First-principles data

At the r2SCAN+U level, Ga2VO4 (Imma) shows a d(log moment)/d(log volume) of 0.16 and a bulk modulus of 198 GPa.

At the r²SCAN level, ordered FeTe1.5S0.5 (Pm, No. 6) shows a d(log moment)/d(log volume) of 0.56 and a bulk modulus of 40.0 GPa.

At the r²SCAN level, Y3Co (Pnma, No. 62) shows a d(log moment)/d(log volume) of 5.81 and a bulk modulus of 43.6 GPa.

At the r²SCAN level, ScHfCoZn (P4mm) shows a d(log moment)/d(log volume) of 0.74 and a bulk modulus of 107 GPa.

At the r²SCAN level, LaSc2Al (P4/mmm, No. 123) shows a d(log moment)/d(log volume) of 1.93 and a bulk modulus of 49.1 GPa.

According to r²SCAN, TiTa3Nb4 (P4/mmm, No. 123) has a d(log moment)/d(log volume) of 11.1 and a bulk modulus of 169 GPa.

At the r²SCAN level, Sc2Co3Ge (P63/mmc, No. 194) shows a d(log moment)/d(log volume) of 1.28 and a bulk modulus of 130 GPa.

According to r²SCAN, Sc10Bi3Te3 (P-62m, No. 189) has a d(log moment)/d(log volume) of 1.14 and a bulk modulus of 72.2 GPa.